First-principles data

[GGA-PBEsol] ditungsten nitride (#141), randomly placed Si atoms on W sites, 3.1 per 100 lattice sites, or 5% of the W sites (remark: many defects may have changed form on relaxing): root-mean-square displacement of atoms from their ideal lattice positions = 0.16 angstrom, largest principal strain against the perfect crystal at equal volume (in any cell, uncertain by up to 2 points) = 1.1 %
[GGA-PBEsol] tantalum carbide (#225), randomly placed C vacancies, 5.8 per 100 lattice sites, or 12% of the C sites: root-mean-square displacement of atoms from their ideal lattice positions = 0.04 angstrom, largest principal strain against the perfect crystal at equal volume (in any cell, uncertain by up to 2 points) = 0.2 %
[GGA-PBEsol] titanium disilicide (#63), randomly placed Ti atoms on Si sites, 3.0 per 100 lattice sites, or 5% of the Si sites: root-mean-square displacement of atoms from their ideal lattice positions = 0.11 angstrom, largest principal strain against the perfect crystal at equal volume (in any cell, uncertain by up to 2 points) = 1.3 %
[GGA-PBEsol] Mo3Al (#223), randomly placed Mo atoms on Al sites, 3.1 per 100 lattice sites, or 12% of the Al sites: root-mean-square displacement of atoms from their ideal lattice positions = 0.01 angstrom, largest principal strain against the perfect crystal at equal volume (in any cell, uncertain by up to 2 points) = 0.1 %